Simulation summary

Within r2SCAN meta-GGA, As2 Li3 Y1 (space group P-3m1) (keeping the Li3AcAs2 lattice) is found to have an average distance from the Y site to its 14 nearest neighbors of 3.372 angstrom.